When Cl-covered InP(110) at a coverage of 1.4 Cl atoms/nm², starting from the clean surface (1.47 nm² supercell) is calculated with r2SCAN+rVV10 (remark: a rebuilt layer, which a real surface needn't reach), the back bonds broken per computational cell is 4.
When a rearranged form of bare monoclinic HfO2(001), after adsorbing 8.5 HBr per nm² (1.05 nm² cell) is calculated with r2SCAN+rVV10 (remark: a rebuilt layer, which a real surface needn't reach), the back bonds broken per computational cell is 11.
When H-adsorbed β-Si₃N₄(101̄0) (4.5 atoms/nm² added to the pristine surface) (1.32 nm² supercell) is calculated with r2SCAN+rVV10 (remark: a rebuilt layer, which a real surface needn't reach), the back bonds broken per computational cell is 3.
We ran r2SCAN+rVV10 on H-terminated diamond(100)-(2×1), one H per dimer atom, after adsorption of 1.0 HCl per nm² (1.01 nm² supercell) (remark: a rebuilt layer, which a real surface needn't reach) and found that its back bonds broken per computational cell is 1.
When initially clean amorphous InGaZnO₄ with 3.4 O atoms per nm² each replaced by 2 F (1.16 nm² supercell) is calculated with r2SCAN+rVV10 (remark: a rebuilt layer, which a real surface needn't reach; one patch of a glass that a learned potential made), the back bonds broken per computational cell is 4.
When initially bare bixbyite Y2O3(111), after replacing 1.5 O per nm² by 2 Br each (1.94 nm² cell) is calculated with r2SCAN+rVV10, the back bonds broken per computational cell is 0.
We ran r2SCAN+rVV10 on the initially bare TiO₂-terminated tetragonal SrTiO₃(001) surface with 2 F in place of each of 0.8 O per nm² (1.21 nm² supercell) and found that its back bonds broken per computational cell is 0.
We ran r2SCAN+rVV10 on GaN(0001) with every outermost Ga singly capped (NH₂:NH₃ = 3:1), after adsorptive uptake of 3.8 HCl nm⁻² (1.05 nm² supercell) (remark: a rebuilt layer, which a real surface needn't reach; the polar slab has an unscreened field) and found that its back bonds broken per computational cell is 3.
When initially bare rutile GeO2(110), after replacing 3.7 O per nm² by S (1.07 nm² cell) is calculated with r2SCAN+rVV10 (remark: a rebuilt layer, which a real surface needn't reach; sensitive to the slab's thickness), the back bonds broken per computational cell is 2.
We ran r2SCAN+rVV10 on Ge(100)(2×1)-H (one H atop each dimer atom) with 3.1 Cl per nm² substituted for H (1.28 nm² supercell) and found that its back bonds broken per computational cell is 0.
We ran r2SCAN+rVV10 on anatase TiO₂(001) after O-to-Cl exchange of 5.5 O atoms/nm² (2 Cl per O removed), starting from the clean surface (1.28 nm² supercell) (remark: a rebuilt layer, which a real surface needn't reach; the starting surface has a lower form) and found that its back bonds broken per computational cell is 3.
When molybdenum (100) surface, bare before adsorption, with 10.1 × 10¹⁴ Br atoms/cm² adsorbed (0.79 nm² supercell) is calculated with r2SCAN+rVV10 (remark: r2SCAN+rVV10's magnetism here may be an artefact), the back bonds broken per computational cell is 0.
We ran r2SCAN+rVV10 on iridium (100) surface, bare before adsorption, with 20.4 × 10¹⁴ F atoms/cm² adsorbed (1.18 nm² supercell) (remark: a rebuilt layer, which a real surface needn't reach) and found that its back bonds broken per computational cell is 16.
When formerly bare Cu₂O(111) after exchanging 7.3 O per nm² for Cl at 2 Cl per O (1.24 nm² supercell) is calculated with r2SCAN+rVV10 (remark: a rebuilt layer, which a real surface needn't reach), the back bonds broken per computational cell is 21.
When initially bare Pd(111), after adsorbing 15.3 O per nm² (0.79 nm² cell) is calculated with r2SCAN+rVV10 (remark: a rebuilt layer, which a real surface needn't reach; its electronic state is in doubt; r2SCAN+rVV10's magnetism here may be an artefact), the back bonds broken per computational cell is 24.
When tungsten (110) surface, bare before adsorption, with 4.7 × 10¹⁴ I atoms/cm² adsorbed (0.85 nm² supercell) is calculated with r2SCAN+rVV10, the back bonds broken per computational cell is 0.
When clean 4H-SiC(112̄0) after uptake of 7.5 HBr/nm² (1.07 nm² supercell) is calculated with r2SCAN+rVV10, the back bonds broken per computational cell is 0.
When Si(111) with each top Si singly capped by OH, 2.6 OH per nm² of which are replaced by Cl (1.15 nm² supercell) is calculated with r2SCAN+rVV10, the back bonds broken per computational cell is 0.
We ran r2SCAN+rVV10 on formerly bare NbN(100) after exchanging 1.3 N per nm² for F at 3 F per N (0.78 nm² supercell) and found that its back bonds broken per computational cell is 0.
We ran r2SCAN+rVV10 on initially pristine α-MoO₃(010) with HBr adsorbed at 7.0 nm⁻² (1.29 nm² supercell) (remark: a rebuilt layer, which a real surface needn't reach; the slab may be too thin) and found that its back bonds broken per computational cell is 9.
When the previously adsorbate-free (001) face of monoclinic-phase WO₃ in which 1.8 oxygen atoms per nm² have been exchanged for sulfur (1.08 nm² supercell) is calculated with r2SCAN+rVV10, the back bonds broken per computational cell is 0.